- Zr-Co-Ag-Au compound Zr6Co4AgAu in I4/mmm: MS2 (remark: doubtful: it includes the strain energy of another functional's geometry) energy of mixing from Zr3Co2Au and Zr3Co2Ag in the P4/mmm structure 66.26 meV/atom